Computed values

scandium trialuminide [#221], isolated 1.18 nm thick (111) slab, 5 atomic planes, ordered array of 3.5 Cl adatoms per nm² on the upper surface, at 300 K, current flow in the [10-1] direction; PBEsol on rescaled r²SCAN geometries (remark: not checked against measurements); ballistic electrical conductance per unit width with a rigid -0.2 eV shift of the Fermi level: 5.35 G₀/nm; ballistic electrical conductance per unit width with a rigid -0.1 eV shift of the Fermi level: 4.57 G₀/nm; ballistic electrical conductance per unit width with a rigid +0.1 eV shift of the Fermi level: 4.16 G₀/nm; ballistic electrical conductance per unit width with a rigid +0.2 eV shift of the Fermi level: 4.14 G₀/nm
CoSi [P213], free-standing 1.1 nm thick (100) film, 20 atomic layers, both faces Co/Si-terminated and cut 0.87 Å above the next Co/Si layer, with 5.2 F atoms/nm² adsorbed in an ordered layer on the top face, 300 K, current along the more conductive in-plane <100> axis; PBEsol + non-self-consistent spin-orbit coupling on rescaled r²SCAN geometries (remark: not checked against measurements; functionals differ widely on its moments); ballistic electrical conductance per unit width with a rigid -0.2 eV shift of the Fermi level: 4.53 G₀/nm; ballistic electrical conductance per unit width with a rigid -0.1 eV shift of the Fermi level: 3.26 G₀/nm; ballistic electrical conductance per unit width with a rigid +0.1 eV shift of the Fermi level: 4.30 G₀/nm; ballistic electrical conductance per unit width with a rigid +0.2 eV shift of the Fermi level: 3.89 G₀/nm
copper dialuminide [#140], isolated 0.57 nm thick (110) slab, ordered hydrogen adsorption at 4.9 atoms/nm² on the upper face of a slab of 5 atomic planes, each side ending in Al initially 1.35 Å from the Al plane beneath, conduction along [001] at 300 K; DFT-r2SCAN (remark: not checked against measurements); ballistic electrical conductance per unit width with a rigid -0.2 eV shift of the Fermi level: 3.54 G₀/nm; ballistic electrical conductance per unit width with a rigid -0.1 eV shift of the Fermi level: 4.36 G₀/nm; ballistic electrical conductance per unit width with a rigid +0.1 eV shift of the Fermi level: 4.70 G₀/nm; ballistic electrical conductance per unit width with a rigid +0.2 eV shift of the Fermi level: 3.90 G₀/nm
RhSi [P213], free-standing 0.81 nm thick (111) film, 12 atomic layers, unlike faces with the top one Rh-terminated and cut 0.81 Å above the next Si layer, 300 K, current along [1-21]; RPBE on rescaled r²SCAN geometries (remark: not checked against measurements; very sensitive to the Fermi level); ballistic conductance divided by width (G_b/W): 2.60 G₀/nm; ballistic conductance normalised to cross-sectional area: 0.245 ×10¹⁵ S/m²; per-area ballistic conductance ratio (G/A)/(G/A)_bulk: 2.34; ratio of electrical conductivity to that of the bulk for a common constant relaxation time: 1.18
MoSi2 [I4/mmm], free-standing 1.81 nm thick (110) film, 8 atomic layers, with 5.6 F atoms/nm² adsorbed in an ordered layer on the top face, 300 K, current along [1-1-1]; RPBE on rescaled r²SCAN geometries (remark: not checked against measurements); ballistic conductance divided by width (G_b/W): 5.97 G₀/nm; ballistic conductance normalised to cross-sectional area: 0.253 ×10¹⁵ S/m²; per-area ballistic conductance ratio (G/A)/(G/A)_bulk: 1.74; ratio of electrical conductivity to that of the bulk for a common constant relaxation time: 0.960; fraction of the adsorbate-free film's ballistic conductance along the same lattice direction: 0.871
tantalum [#229], isolated 0.47 nm thick (110) slab, thickness 2 ML, temperature 300 K, current direction [001]; RPBE on rescaled r²SCAN geometries (remark: not checked against measurements); ballistic electrical conductance per unit width with a rigid -0.2 eV shift of the Fermi level: 13.0 G₀/nm; ballistic electrical conductance per unit width with a rigid -0.1 eV shift of the Fermi level: 13.8 G₀/nm; ballistic electrical conductance per unit width with a rigid +0.1 eV shift of the Fermi level: 12.5 G₀/nm; ballistic electrical conductance per unit width with a rigid +0.2 eV shift of the Fermi level: 11.0 G₀/nm
rhodium [#225], isolated 2.29 nm thick (110) slab, thickness 17 ML, temperature 300 K, current direction [001]; DFT-r2SCAN (remark: not checked against measurements; magnetic here, unlike the bulk, perhaps spuriously; functionals differ widely on its moments); ballistic electrical conductance per unit width with a rigid -0.2 eV shift of the Fermi level: 43.1 G₀/nm; ballistic electrical conductance per unit width with a rigid -0.1 eV shift of the Fermi level: 44.1 G₀/nm; ballistic electrical conductance per unit width with a rigid +0.1 eV shift of the Fermi level: 47.7 G₀/nm; ballistic electrical conductance per unit width with a rigid +0.2 eV shift of the Fermi level: 46.9 G₀/nm
WC [P-6m2], free-standing 1.77 nm thick (10-10) film, 14 atomic layers, unlike faces with the top one C-terminated, 300 K, current along [1-210]; PBEsol + non-self-consistent spin-orbit coupling on rescaled r²SCAN geometries (remark: not checked against measurements; functionals differ widely on its moments); ballistic electrical conductance per unit width with a rigid -0.2 eV shift of the Fermi level: 15.3 G₀/nm; ballistic electrical conductance per unit width with a rigid -0.1 eV shift of the Fermi level: 14.8 G₀/nm; ballistic electrical conductance per unit width with a rigid +0.1 eV shift of the Fermi level: 11.3 G₀/nm; ballistic electrical conductance per unit width with a rigid +0.2 eV shift of the Fermi level: 10.0 G₀/nm
ruthenium aluminide [#221], isolated 0.63 nm thick (110) slab, 3 atomic planes, ordered array of 7.9 F adatoms per nm² on the upper surface, at 300 K, current flow in the [1-10] direction; RPBE on rescaled r²SCAN geometries (remark: not checked against measurements); ballistic electrical conductance per unit width with a rigid -0.2 eV shift of the Fermi level: 7.70 G₀/nm; ballistic electrical conductance per unit width with a rigid -0.1 eV shift of the Fermi level: 6.54 G₀/nm; ballistic electrical conductance per unit width with a rigid +0.1 eV shift of the Fermi level: 3.95 G₀/nm; ballistic electrical conductance per unit width with a rigid +0.2 eV shift of the Fermi level: 3.92 G₀/nm
niobium arsenide [#109], isolated 1.18 nm thick (001) slab, 8-atomic-layer asymmetric slab, ordered Cl adsorption on the Nb-terminated top side at 8.3 × 10¹⁴ atoms/cm², 300 K, conduction along the high-conductance in-plane <100> axis; PBEsol + non-self-consistent spin-orbit coupling on rescaled r²SCAN geometries (remark: not checked against measurements); ballistic conductance divided by width (G_b/W): 7.70 G₀/nm; ballistic conductance normalised to cross-sectional area: 0.511 ×10¹⁵ S/m²; per-area ballistic conductance ratio (G/A)/(G/A)_bulk: 11.0; ratio of electrical conductivity to that of the bulk for a common constant relaxation time: 9.27
nickel disilicide [#225], isolated 1.24 nm thick (111) slab, atomic layers: 12, termination: Si on Ni (both surfaces), as-cut outer layer spacing: 0.78 Å, adsorbate: O (ordered, top surface), coverage: 8 atoms/nm², temperature: 300 K, current direction: [1-21]; RPBE on rescaled r²SCAN geometries (remark: not checked against measurements); ballistic electrical conductance per unit width with a rigid -0.2 eV shift of the Fermi level: 5.49 G₀/nm; ballistic electrical conductance per unit width with a rigid -0.1 eV shift of the Fermi level: 6.79 G₀/nm; ballistic electrical conductance per unit width with a rigid +0.1 eV shift of the Fermi level: 7.92 G₀/nm; ballistic electrical conductance per unit width with a rigid +0.2 eV shift of the Fermi level: 7.79 G₀/nm
iridium [#225], isolated 0.77 nm thick (100) slab, 4 atomic planes, ordered array of 6.7 O adatoms per nm² on the upper surface, at 300 K, current flow in the [011] direction; DFT-r2SCAN (remark: not checked against measurements); ballistic conductance divided by width (G_b/W): 13.0 G₀/nm; ballistic conductance normalised to cross-sectional area: 1.30 ×10¹⁵ S/m²; per-area ballistic conductance ratio (G/A)/(G/A)_bulk: 0.650; ratio of electrical conductivity to that of the bulk for a common constant relaxation time: 0.383; fraction of the adsorbate-free film's ballistic conductance along the same lattice direction: 0.586